## monoclinic ordered Mg<sub>0.25</sub>Cd<sub>0.25</sub>Zn<sub>0.5</sub>Sb in #4, temperature: 300
DFT (r2SCAN) results
lattice thermal conductivity along the most conductive direction at 300 K (BTE, r2SCAN): 1.77 W/mK
isotopically pure average lattice thermal conductivity at 300 K (r2SCAN, BTE): 1.68 W/mK
relative weight of four-phonon processes in the scattering of heat-conducting phonons at 300 K (r2SCAN Boltzmann transport): 7.7 %
phonon MFP at 50% of cumulative κ<sub>L</sub> at 300 K from the Boltzmann transport equation with r2SCAN: 91.8 nm
lattice contribution to the thermal conductivity along a at 300 K (Boltzmann transport, r2SCAN functional): 1.76 W/mK
b-axis lattice thermal conductivity at 300 K from the Boltzmann transport equation with r2SCAN: 1.68 W/mK

## spinel magnesium cobaltite, temperature: 300
DFT (r2SCAN) results
lattice thermal conductivity along the most conductive direction at 300 K (BTE, r2SCAN): 64.32 W/mK
isotopically pure average lattice thermal conductivity at 300 K (r2SCAN, BTE): 65.08 W/mK
relative weight of four-phonon processes in the scattering of heat-conducting phonons at 300 K (r2SCAN Boltzmann transport): 1.9 %
phonon MFP at 50% of cumulative κ<sub>L</sub> at 300 K from the Boltzmann transport equation with r2SCAN: 201.4 nm
lattice contribution to the thermal conductivity along a at 300 K (Boltzmann transport, r2SCAN functional): 64.32 W/mK
b-axis lattice thermal conductivity at 300 K from the Boltzmann transport equation with r2SCAN: 64.32 W/mK